{"formula": "ordered Ga0.75Al0.25N", "sg": "Pm", "case": "-3% biaxial strain parallel to (001), zero out-of-plane strain", "xc": "PBEsol", "nearest-neighbor distance averaged over all atoms [angstrom]": 1.881, "shortest Ga nearest-neighbour distance [angstrom]": 1.898, "first-shell Ga bond distance (max.) [angstrom]": 1.923}
{"formula": "LaSc2AlN4", "sg": "P2/m", "case": "with the lattice vectors of YSc2AlN4", "xc": "PBE", "nearest-neighbor distance averaged over all atoms [angstrom]": 2.192, "average nearest-neighbor distance at the 6-coordinate La site [angstrom]": 2.386}
{"formula": "ordered Y3Sc0.5In0.5N4", "sg": "C2/m", "case": "[001], [010] shear strain component = +1.8%", "xc": "PBE", "nearest-neighbor distance averaged over all atoms [angstrom]": 2.382, "shortest N nearest-neighbour distance [angstrom]": 2.323, "first-shell N bond distance (max.) [angstrom]": 2.466}
{"formula": "Mg2CuZnO4", "sg": "P4/mmm", "case": "with the lattice vectors of Mg2CdZnO4", "xc": "r2SCAN", "nearest-neighbor distance averaged over all atoms [angstrom]": 2.201, "average nearest-neighbor distance at the 6-coordinate Cu site [angstrom]": 2.202}
{"formula": "ScInAl2O6", "sg": "R3", "case": "-3% biaxial strain parallel to (0001), zero out-of-plane strain", "xc": "PBEsol", "nearest-neighbor distance averaged over all atoms [angstrom]": 1.883, "shortest O nearest-neighbour distance [angstrom]": 1.843, "first-shell O bond distance (max.) [angstrom]": 2.263}
{"formula": "PbGe2SiO8", "sg": "Cmmm", "case": "on the lattice of SnGe2SiO8", "xc": "PBEsol", "nearest-neighbor distance averaged over all atoms [angstrom]": 1.850, "average nearest-neighbor distance at the 6-coordinate Pb site [angstrom]": 2.082}
{"formula": "rock-salt ScN", "sg": "Fm-3m", "case": "-3% biaxial strain in the (001) plane, other dimensions held", "xc": "PBEsol", "nearest-neighbor distance averaged over all atoms [angstrom]": 2.166, "shortest N nearest-neighbour distance [angstrom]": 2.166, "first-shell N bond distance (max.) [angstrom]": 2.233}
{"formula": "PtPb2", "sg": "P-3m1", "case": "with the lattice vectors of PtSb2", "xc": "PBE+D3(BJ)", "nearest-neighbor distance averaged over all atoms [angstrom]": 2.722, "average nearest-neighbor distance at the 3-coordinate Pb site [angstrom]": 2.722}
{"formula": "HfSiC2", "sg": "Cm", "case": "-3% biaxial strain in the (001) plane, other dimensions held", "xc": "LDA", "nearest-neighbor distance averaged over all atoms [angstrom]": 1.933, "shortest Hf nearest-neighbour distance [angstrom]": 2.050, "first-shell Hf bond distance (max.) [angstrom]": 2.360}
{"formula": "ordered Mg0.5Zn0.5O", "sg": "Pmma", "case": "+2% biaxial strain parallel to (100), zero out-of-plane strain", "xc": "PBE+D3(BJ)", "nearest-neighbor distance averaged over all atoms [angstrom]": 2.041, "shortest O nearest-neighbour distance [angstrom]": 2.033, "first-shell O bond distance (max.) [angstrom]": 2.159}
{"formula": "yttrium sesquioxide", "sg": "R-3c", "case": "-2.4% biaxial strain parallel to (11-20), zero out-of-plane strain", "xc": "PBE", "nearest-neighbor distance averaged over all atoms [angstrom]": 2.204, "shortest O nearest-neighbour distance [angstrom]": 2.204, "first-shell O bond distance (max.) [angstrom]": 2.340}
{"formula": "ordered PbHf0.5Zr0.5O3", "sg": "P4/mmm", "case": "with the lattice vectors of Pb2HfTiO6", "xc": "PBE", "nearest-neighbor distance averaged over all atoms [angstrom]": 2.202, "average nearest-neighbor distance at the 6-coordinate Zr site [angstrom]": 2.038}
{"formula": "Ge9Si", "sg": "R3m", "case": "-1.5% biaxial strain in the (0001) plane, other dimensions held", "xc": "PBEsol", "nearest-neighbor distance averaged over all atoms [angstrom]": 2.411, "shortest Ge nearest-neighbour distance [angstrom]": 2.387, "first-shell Ge bond distance (max.) [angstrom]": 2.446}
{"formula": "ReSSe", "case": "2D form", "xc": "PBEsol", "nearest-neighbor distance averaged over all atoms [angstrom]": 2.431, "thickness between the outermost atoms [angstrom]": 3.439, "lattice constant a [angstrom]": 3.067, "average nearest-neighbor distance at the 6-coordinate Re site [angstrom]": 2.471}
{"formula": "Th2Ag", "sg": "I4/mcm", "case": "with the lattice vectors of Th2In", "xc": "r2SCAN", "nearest-neighbor distance averaged over all atoms [angstrom]": 3.217, "average nearest-neighbor distance at the 10-coordinate Ag site [angstrom]": 3.260}
{"formula": "NaGaSeTe", "sg": "R3m", "case": "with the lattice vectors of InGaSeTe", "xc": "r2SCAN+D3(BJ)", "nearest-neighbor distance averaged over all atoms [angstrom]": 2.739, "average nearest-neighbor distance at the 4-coordinate Na site [angstrom]": 2.936}
{"formula": "CdMnTe2", "sg": "Cm", "case": "[100], [010] shear strain component = +2.25%", "xc": "PBEsol", "nearest-neighbor distance averaged over all atoms [angstrom]": 2.704, "shortest Cd nearest-neighbour distance [angstrom]": 2.790, "first-shell Cd bond distance (max.) [angstrom]": 2.812}
{"formula": "Y2CoGa8", "sg": "P4/mmm", "case": "+2% [001] uniaxial strain, lateral dimensions fixed", "xc": "PBE", "nearest-neighbor distance averaged over all atoms [angstrom]": 2.770, "shortest Ga nearest-neighbour distance [angstrom]": 2.492, "first-shell Ga bond distance (max.) [angstrom]": 3.074}
{"formula": "Au3TaS2Te2", "sg": "Cmm2", "case": "-2.4% biaxial strain parallel to (010), zero out-of-plane strain", "xc": "r2SCAN", "nearest-neighbor distance averaged over all atoms [angstrom]": 2.476, "shortest Te nearest-neighbour distance [angstrom]": 2.659, "first-shell Te bond distance (max.) [angstrom]": 2.753}
{"formula": "niobium(IV) oxide", "case": "2D form", "xc": "PBEsol", "nearest-neighbor distance averaged over all atoms [angstrom]": 2.060, "thickness between the outermost atoms [angstrom]": 2.336, "lattice constant a [angstrom]": 2.939, "average nearest-neighbor distance at the 3-coordinate O site [angstrom]": 2.060}
{"formula": "ordered Ta0.5Nb0.5", "sg": "Cmmm", "case": "[010], [001] shear strain component = +2.25%", "xc": "PBEsol", "nearest-neighbor distance averaged over all atoms [angstrom]": 2.835, "shortest Ta nearest-neighbour distance [angstrom]": 2.835, "first-shell Ta bond distance (max.) [angstrom]": 2.842}
{"formula": "ZrTiSnSe6", "case": "2D form, isotropic in-plane strain of -1.2%", "xc": "r2SCAN", "nearest-neighbor distance averaged over all atoms [angstrom]": 2.599, "thickness between the outermost atoms [angstrom]": 3.327, "shortest Se nearest-neighbour distance [angstrom]": 2.489, "first-shell Se bond distance (max.) [angstrom]": 2.810}
{"formula": "Y2GeSiO7", "sg": "Cm", "case": "+1.5% uniaxial strain along [001], other dimensions held", "xc": "PBE", "nearest-neighbor distance averaged over all atoms [angstrom]": 1.801, "shortest Si nearest-neighbour distance [angstrom]": 1.649, "first-shell Si bond distance (max.) [angstrom]": 1.663}
{"formula": "bismuth(III) bromide", "sg": "P6_322", "case": "-4.5% biaxial strain parallel to (0001), zero out-of-plane strain", "xc": "r2SCAN+D3(BJ)", "nearest-neighbor distance averaged over all atoms [angstrom]": 2.820, "shortest Bi nearest-neighbour distance [angstrom]": 2.820, "first-shell Bi bond distance (max.) [angstrom]": 2.820}